Task: estimate the r2SCAN+rVV10 result for In5As3Se3 (space group Pmm2) (at 600 K).
Answer: median mean free path of heat-carrying phonons 14 nm, thermal-conductivity-weighted median phonon group velocity 1.5 km/s and median relaxation time τ of the heat carriers 10 ps

Q: What does DFT (r2SCAN) give for SiPN3 (space group P2_1) (at 300 kelvin)?
A: The median mean free path of heat-carrying phonons is 270 nm, the thermal-conductivity-weighted median phonon group velocity is 5.9 km/s and the median relaxation time τ of the heat carriers is 45 ps.

Task: estimate the DFT (r2SCAN) result for anti-CdI2-type Ti2O (space group P-3m1) (at 600 K).
Answer: median mean free path of heat-carrying phonons 19 nm, thermal-conductivity-weighted median phonon group velocity 4.0 km/s and median relaxation time τ of the heat carriers 4.5 ps

Q: What does DFT (r2SCAN) give for ZnO (space group P63mc) (at 300 K)?
A: The median mean free path of heat-carrying phonons is 97 nm, the thermal-conductivity-weighted median phonon group velocity is 2.7 km/s and the median relaxation time τ of the heat carriers is 39 ps.

Task: estimate the DFT (r2SCAN) result for YZnAsO (space group P4/nmm) (at 600 kelvin).
Answer: median mean free path of heat-carrying phonons 5.8 nm, thermal-conductivity-weighted median phonon group velocity 2.6 km/s and median relaxation time τ of the heat carriers 2.7 ps

Q: What does DFT (r2SCAN) give for VFeRuAl (space group F-43m) (at 600 kelvin)?
A: The median mean free path of heat-carrying phonons is 32 nm, the thermal-conductivity-weighted median phonon group velocity is 3.8 km/s and the median relaxation time τ of the heat carriers is 8.4 ps.

Task: estimate the r2SCAN+U result for Ca3MgFe2(CO3)6 (space group P-1) (at 300 kelvin).
Answer: median mean free path of heat-carrying phonons 14 nm, thermal-conductivity-weighted median phonon group velocity 3.1 km/s and median relaxation time τ of the heat carriers 4.5 ps

Task: estimate the DFT (r2SCAN) result for Ba3SrSb2O9 (space group P-1) (at 300 kelvin).
Answer: median mean free path of heat-carrying phonons 1.6 nm, thermal-conductivity-weighted median phonon group velocity 1.6 km/s and median relaxation time τ of the heat carriers 1.5 ps

Task: estimate the DFT (r2SCAN) result for Sr3ScIrO6 (space group R-3c) (at 600 kelvin).
Answer: median mean free path of heat-carrying phonons 11 nm, thermal-conductivity-weighted median phonon group velocity 3.0 km/s and median relaxation time τ of the heat carriers 3.4 ps

Task: estimate the DFT (r2SCAN) result for chalcocyanite (copper(II) sulfate) (at 300 kelvin).
Answer: median mean free path of heat-carrying phonons 12 nm, thermal-conductivity-weighted median phonon group velocity 2.7 km/s and median relaxation time τ of the heat carriers 3.9 ps

Task: estimate the DFT (r2SCAN) result for magnesium silicon phosphide (space group Pna2_1) (at 300 kelvin).
Answer: median mean free path of heat-carrying phonons 210 nm, thermal-conductivity-weighted median phonon group velocity 3.7 km/s and median relaxation time τ of the heat carriers 47 ps

Task: estimate the DFT (r2SCAN) result for α-barium hexafluorozirconate (at 300 kelvin).
Answer: median mean free path of heat-carrying phonons 4.7 nm, thermal-conductivity-weighted median phonon group velocity 1.8 km/s and median relaxation time τ of the heat carriers 2.7 ps

Q: What does r2SCAN+U give for Cr4V2O9 (space group P-3c1) (at 300 K)?
A: The median mean free path of heat-carrying phonons is 61 nm, the thermal-conductivity-weighted median phonon group velocity is 4.2 km/s and the median relaxation time τ of the heat carriers is 13 ps.

Q: What does DFT (r2SCAN) give for CrO(SeO4) (space group P-1) (at 300 kelvin)?
A: The median mean free path of heat-carrying phonons is 15 nm, the thermal-conductivity-weighted median phonon group velocity is 3.2 km/s and the median relaxation time τ of the heat carriers is 4.9 ps.

Task: estimate the DFT (r2SCAN) result for ZnPdPt2O6 (space group Cmmm) (at 300 kelvin).
Answer: median mean free path of heat-carrying phonons 88 nm, thermal-conductivity-weighted median phonon group velocity 3.0 km/s and median relaxation time τ of the heat carriers 23 ps

Q: What does r2SCAN+rVV10 give for AlGeTe (space group R-3m) (at 600 kelvin)?
A: The median mean free path of heat-carrying phonons is 41 nm, the thermal-conductivity-weighted median phonon group velocity is 2.0 km/s and the median relaxation time τ of the heat carriers is 21 ps.

Task: estimate the r2SCAN+U result for Sr3FeRhO6 (space group R-3c) (at 600 kelvin).
Answer: median mean free path of heat-carrying phonons 9.1 nm, thermal-conductivity-weighted median phonon group velocity 3.2 km/s and median relaxation time τ of the heat carriers 2.7 ps

Q: What does DFT (r2SCAN) give for AgZnScF6 (space group P-31c) (at 300 kelvin)?
A: The median mean free path of heat-carrying phonons is 4.4 nm, the thermal-conductivity-weighted median phonon group velocity is 1.7 km/s and the median relaxation time τ of the heat carriers is 2.8 ps.

Q: What does DFT (r2SCAN) give for Ho3Cu3Sb4 (space group I-43d) (at 600 kelvin)?
A: The median mean free path of heat-carrying phonons is 17 nm, the thermal-conductivity-weighted median phonon group velocity is 2.2 km/s and the median relaxation time τ of the heat carriers is 7.6 ps.

Task: estimate the DFT (r2SCAN) result for Ag2Cr2GeS6 (space group C2/m) (at 300 kelvin).
Answer: median mean free path of heat-carrying phonons 19 nm, thermal-conductivity-weighted median phonon group velocity 2.9 km/s and median relaxation time τ of the heat carriers 6.0 ps

Q: What does r2SCAN+rVV10 give for HgCdS2 (space group R3m) (at 300 K)?
A: The median mean free path of heat-carrying phonons is 7.4 nm, the thermal-conductivity-weighted median phonon group velocity is 1.4 km/s and the median relaxation time τ of the heat carriers is 4.9 ps.

Q: What does DFT (r2SCAN) give for gadolinium thiophosphate (space group I4_1/acd) (at 600 kelvin)?
A: The median mean free path of heat-carrying phonons is 37 nm, the thermal-conductivity-weighted median phonon group velocity is 2.3 km/s and the median relaxation time τ of the heat carriers is 12 ps.

Q: What does DFT (r2SCAN) give for Li2SrTa2O7 (space group Cmcm) (at 300 K)?
A: The median mean free path of heat-carrying phonons is 11 nm, the thermal-conductivity-weighted median phonon group velocity is 2.8 km/s and the median relaxation time τ of the heat carriers is 3.9 ps.

Task: estimate the DFT (r2SCAN) result for GdRuO4 (space group P-1) (at 600 kelvin).
Answer: median mean free path of heat-carrying phonons 13 nm, thermal-conductivity-weighted median phonon group velocity 2.7 km/s and median relaxation time τ of the heat carriers 4.1 ps

Q: What does DFT (r2SCAN) give for barium hexagallate (space group P6_3mc) (at 600 kelvin)?
A: The median mean free path of heat-carrying phonons is 7.1 nm, the thermal-conductivity-weighted median phonon group velocity is 3.1 km/s and the median relaxation time τ of the heat carriers is 2.3 ps.

Q: What does DFT (r2SCAN) give for β-alane (at 600 kelvin)?
A: The median mean free path of heat-carrying phonons is 37 nm, the thermal-conductivity-weighted median phonon group velocity is 4.8 km/s and the median relaxation time τ of the heat carriers is 7.3 ps.

Q: What does DFT (r2SCAN) give for SrY2Si3O10 (space group P-1) (at 600 kelvin)?
A: The median mean free path of heat-carrying phonons is 7.8 nm, the thermal-conductivity-weighted median phonon group velocity is 2.9 km/s and the median relaxation time τ of the heat carriers is 2.5 ps.

Q: What does DFT (r2SCAN) give for Cu2ZnO4 (space group R3m) (at 600 kelvin)?
A: The median mean free path of heat-carrying phonons is 44 nm, the thermal-conductivity-weighted median phonon group velocity is 3.2 km/s and the median relaxation time τ of the heat carriers is 11 ps.

Task: estimate the DFT (r2SCAN) result for Ag2ScGaS4 (space group I-4) (at 300 kelvin).
Answer: median mean free path of heat-carrying phonons 7.7 nm, thermal-conductivity-weighted median phonon group velocity 1.4 km/s and median relaxation time τ of the heat carriers 5.3 ps

Task: estimate the DFT (r2SCAN) result for KCrSe2 (space group R-3m) (at 600 K).
Answer: median mean free path of heat-carrying phonons 7.8 nm, thermal-conductivity-weighted median phonon group velocity 2.2 km/s and median relaxation time τ of the heat carriers 3.4 ps

Q: What does DFT (r2SCAN) give for CsTlO2 (space group R-3m) (at 300 kelvin)?
A: The median mean free path of heat-carrying phonons is 7.9 nm, the thermal-conductivity-weighted median phonon group velocity is 2.0 km/s and the median relaxation time τ of the heat carriers is 4.1 ps.

Task: estimate the DFT (r2SCAN) result for Sr2MnN3 (space group Cmce) (at 300 kelvin).
Answer: median mean free path of heat-carrying phonons 31 nm, thermal-conductivity-weighted median phonon group velocity 2.9 km/s and median relaxation time τ of the heat carriers 8.2 ps